First-principles data

## F-terminated monoclinic HfO2(001) (7.6 bridging F/nm²), Si atom (bonded to 3 H and Si; 2.1 Å above the adsorbate-free surface's top heavy atom) of intact adsorbed Si2H6, at a coverage of 0.95/nm²
r2SCAN ΔSCF on r2SCAN+rVV10 geometries results
remark: its lab check passed, but had no case like this; one of several forms of this termination; the surface is metastable, as it has a lower form
Si 2p3/2 BE (vs. E_vac of the adsorbate-free surface, one-point calibration to experiment): 106.28 eV

## Ta2AlC in P63/mmc, Pt on Ta's site
PBEsol on r2SCAN geometries results
remark: not checked against measurements
solution energy of Pt relative to bulk Pt and bulk Ta: 1.99 eV

## CoCp(CO)2 adsorbed on Ir(111), with a quarter layer of O in fcc hollows (2×2), coverage 0.98 per nm², intact
vdW-DF2 results
remark: not checked against measurements; at best metastable, as a reacted form is lower in r2SCAN+rVV10; a bond of the surface opens
energy of adsorption, negative when adsorption is favorable: -0.87 eV

## (101)-oriented alpha-cristobalite SiO2 with a silanol number of 4.9 OH/nm2 (all single silanols), reaction Ta-O-H* + TiCl4 → Ta-O-TiCl3* + HCl (next cycle's ligand exchange; following O-H* + TaCl5 → O-TaCl4* + HCl and then O-TaCl4* + H2O → O-TaCl3(OH)* + HCl and then O-TaCl3(OH)* + H2O → O-TaCl2(OH)2* + HCl and then O-TaCl2(OH)2* + H2O → O-TaCl(OH)3* + HCl and then O-TaCl(OH)3* + H2O → O-Ta(OH)4* + HCl; the grafted Ta is bonded to one O and one OH of the surface), periodic cell with a 1.63 nm² cross section
transition-state theory on rev-vdW-DF2//r2SCAN+rVV10 results
remark: r2SCAN+rVV10 missed its lab check on barriers
log10 reaction rate (s⁻¹ per free site, from the gas, 1 Torr, 300 °C): 4.3
log10 reaction rate (s⁻¹ per free site, from the gas, 1 Torr, 400 °C): 3.8
lg(k/s⁻¹) for passage over the barrier from the adsorbed state at 100 °C: 3.9
lg(k/s⁻¹) for passage over the barrier from the adsorbed state at 200 °C: 5.8
lg(k/s⁻¹) for passage over the barrier from the adsorbed state at 300 °C: 7.1
lg(k/s⁻¹) for passage over the barrier from the adsorbed state at 400 °C: 8.0